- delta-Al₃Pd₂, tin substituting for palladium, 1 out of 18: r²SCAN density of electronic states g(E) within roughly 0.4 eV on either side of the Fermi level 0.201 states/eV per atom
- Hf4C2SbTe (P-6m2), Si substituting for Sb, 1 in 4: r²SCAN cell length a 3.454 angstrom, c-axis lattice parameter 13.34 angstrom, average distance from the dopant site to its 6 nearest neighbors 2.912 angstrom, ΔV_atom/V_atom -1.266 %
- LaNi₄Ge₂ (lanthanum nickel germanide) (I4/mcm), (101) slab, thickness t = 7.8 Å: r²SCAN density of electronic states g(E) within roughly 0.2 eV on either side of the Fermi level 0.718 states/eV per atom
- MgSc2Ni (P4/mmm): PBEsol volume per atom 19 A^3/atom
- NaRaIrH₆ (sodium radium iridium hydride) (F4̄3m): r²SCAN me* 0.68 m0
- Mn₅PtC₂ (manganese platinum carbide) (Immm): r²SCAN (remark: doubtful: the cell is unstable against strain in DFT) incompressibility 110 GPa
- GeSe₂ (I4̄2d), zinc substituting for germanium, 1 out of 10: r2SCAN+rVV10 (remark: doubtful: the moment doesn't fit the electron count, so bands are partly filled on this k-mesh) net magnetic moment of the simulation cell (spin only) 1.772 μB, maximum site-projected spin moment 0.172 μB
- TiAl3-type Pt₃V: vdW-DF-C09 density of electronic states g(E) within roughly 0.4 eV on either side of the Fermi level 0.930 states/eV per atom, near-EF spin polarization 19.21 %, maximum site-projected spin moment 0.556 μB; vs measured: Pt3V (phase not stated): ordered moment = 1 μB (for V, 1.7 K, atomically ordered)
- AlGaRb₂SSe₃ (P1): r2SCAN-L harmonic average of the effective mass of holes over crystal directions 1.537 m0, enthalpy of mixing ΔH_mix from the P1 end members Rb₂Al₂Se₃S and Rb₂Ga₂Se₃S 2.040 meV per atom
- CaMgTi₄O₈ (calcium magnesium titanium oxide) (Amm2): BEEF-vdW volume per atom 11 A^3/atom
- pyrite CoS₂, neutral sulfur vacancy, 24-atom supercell, Co-rich conditions: LDA (remark: doubtful: it includes the strain energy of another functional's geometry) ΔEf 1.6 eV
- Mg₃Zn₄S₇ (magnesium zinc sulfide) (Cm), neutral zinc vacancy (site 2 of 4), 42-atom host supercell, chemical potentials taken from the elemental phases: PET-OMat-S (machine-learned potential) ΔEf 4.1 eV
- intermetallic HfTiCu (110) (I4mm), thickness t = 4.3 Å: HSE06 theoretical energy gap 0.0 eV
- YWN₃ (yttrium tungsten nitride) (Ama2), (100) slab, thickness t = 5.6 Å: HSE06 electron affinity 2.2 eV
- L12 Rh₃Ta (Pm3̄m), bismuth substituting for tantalum, 1 out of 8: r2SCAN+rVV10 density of electronic states g(E) within roughly 0.4 eV on either side of the Fermi level 0.578 states/eV per atom
- intermetallic Ag₂CuAl₂ (101̄1) (R3̄m), thickness t = 4.9 Å: r²SCAN density of electronic states g(E) within roughly 0.2 eV on either side of the Fermi level 0.410 states/eV per atom